DFT results

Within hybrid DFT (HSE06), the strontium rhodium silicide SrRhSi (No. 129) is found to have a D(E) averaged from about 0.2 eV below to about 0.2 eV above EF of 0.415 states/eV per atom, a G_Hill of 32.56 GPa, a Young's modulus (Voigt–Reuss–Hill average) of 76.66 GPa, a C11 of 142.7 GPa, a C12 of 46.99 GPa and a C13 of 17.44 GPa.
intermetallic ZrCrAu8 (No. 83) was studied in DFT-PBEsol, where its D(E) averaged from about 0.2 eV below to about 0.2 eV above EF equals 0.381 states/eV per atom, its G_Hill equals 44.58 GPa, its Young's modulus (Voigt–Reuss–Hill average) equals 122.8 GPa, its C11 equals 208.4 GPa, its C12 equals 140.8 GPa and its C13 equals 150.8 GPa.
Within MS0, intermetallic ScZr3Sn2 (No. 115) is found to have a D(E) averaged from about 0.2 eV below to about 0.2 eV above EF of 0.850 states/eV per atom.
Within OFR2, the barium cadmium germanide BaCdGe (No. 194) is found to have a D(E) averaged from about 0.2 eV below to about 0.2 eV above EF of 0.157 states/eV per atom.
Within DFT (r2SCAN), intermetallic Ag2Sn (No. 63) is found to have a D(E) averaged from about 0.2 eV below to about 0.2 eV above EF of 0.242 states/eV per atom, an orientationally averaged unscreened plasma frequency of 6.310 eV and an orientationally averaged ρλ figure of merit of 14.21 10⁻¹⁶ Ω m².
Zr6BSi2 (P-62m) (on the lattice of Ti6BSi2) was studied in DFT-PBEsol, where its D(E) averaged from about 0.2 eV below to about 0.2 eV above EF equals 0.825 states/eV per atom.
ordered Sn0.375Ge0.625 (No. 115) ((110) plane strained biaxially by +1.5%, remaining dimensions unchanged) was studied in vdW-DF-C09, where its D(E) averaged from about 0.2 eV below to about 0.2 eV above EF equals 0.067 states/eV per atom.
Within vdW-DF-cx, CuGeAsSe (No. 160) is found to have a D(E) averaged from about 0.2 eV below to about 0.2 eV above EF of 0.169 states/eV per atom and a Fermi velocity averaged over the Fermi surface of 4.088 10⁵ m/s.